DFT results

compound, system, method, remark, θ_tilt of the chains (vs surface normal) [deg]
clean monoclinic ZrO2(-111), "ordered monolayer of the amine C8H19N (R-NH2 → RNH2*, R = octyl), Γ = 2.25 molecules nm⁻², 1/cell", rev-vdW-DF2, this kind of calculation missed its lab check; such tilts were far too large, 71
bare Mo(110), "ordered monolayer of the thiol C6H5F9S (R-SH → RS* + ½ H2, R = 1H,1H,2H,2H-perfluorohexyl), 3.58 molecules per nm², 1 per cell", rev-vdW-DF2, this kind of calculation missed its lab check; such tilts were far too large, 33
bare W(110), "ordered monolayer of the sulfonic acid C12H26O3S (R-SO3H → RSO3* + ½ H2, R = dodecyl), 3.54 molecules per nm², 1 per cell", rev-vdW-DF2, this kind of calculation missed its lab check; such tilts were far too large, 52
alpha-phase Al2O3 with a clean exposed (0001) plane, "ordered monolayer of the sulfonic acid C8H18O3S (R-SO3H → RSO3* + H*, R = octyl, H* on a surface anion), Γ = 2.56 molecules nm⁻², 1/cell", rev-vdW-DF2, this kind of calculation missed its lab check; such tilts were far too large, 62
bare Cu(111), "ordered monolayer of the phosphonic acid C11H23O3P (R-PO(OH)2 → RPO3H* + ½ H2, R = undec-10-enyl), 3.64 molecules per nm², 1 per cell", rev-vdW-DF2, this kind of calculation missed its lab check; such tilts were far too large, 52
bare Ta(110) substrate, "ordered monolayer of the phosphonic acid C18H39O3P (R-PO(OH)2 → RPO3H* + ½ H2, R = octadecyl), Γ = 4.35 molecules nm⁻², 1/cell", rev-vdW-DF2, this kind of calculation missed its lab check; such tilts were far too large, 40
bare Cu2O(111), "ordered monolayer of the phosphonic acid C7H9O3P (R-PO(OH)2 → RPO3H* + H*, R = benzyl, H* on a surface anion), 3.23 molecules per nm², 1 per cell", rev-vdW-DF2, this kind of calculation missed its lab check; such tilts were far too large; a non-stoichiometric surface may be more stable; includes a rearrangement of the surface, 26
bare rutile SnO2(110), "ordered monolayer of the thiol C8H18S (R-SH → RS* + H*, R = octyl, H* on a surface anion), Γ = 2.33 molecules nm⁻², 1/cell", rev-vdW-DF2, this kind of calculation missed its lab check; sensitive to the slab's thickness; such tilts were far too large, 64
bare Ru(0001) substrate, "ordered monolayer of the thiol C10H5F17S (R-SH → RS* + ½ H2, R = 1H,1H,2H,2H-perfluorodecyl), Γ = 2.65 molecules nm⁻², 1/cell", rev-vdW-DF2, this kind of calculation missed its lab check; such tilts were far too large, 51
clean TiN(100), "ordered monolayer of the carboxylic acid C13H26O2 (R-COOH → RCOO* + ½ H2, R = dodecyl), Γ = 3.74 molecules nm⁻², 1/cell", rev-vdW-DF2, this kind of calculation missed its lab check; such tilts were far too large, 48
bare Co(0001) substrate, "ordered monolayer of the thiol C12H23F3S (R-SH → RS* + ½ H2, R = 12,12,12-trifluorododecyl), Γ = 4.76 molecules nm⁻², 1/cell", rev-vdW-DF2, this kind of calculation missed its lab check; such tilts were far too large, 34
bare monoclinic HfO2(-111), "ordered monolayer of the carboxylic acid C11H5F17O2 (R-COOH → RCOO* + H*, R = 1H,1H,2H,2H-perfluorodecyl, H* on a surface anion), 2.29 molecules per nm², 1 per cell", rev-vdW-DF2, this kind of calculation missed its lab check; such tilts were far too large, 56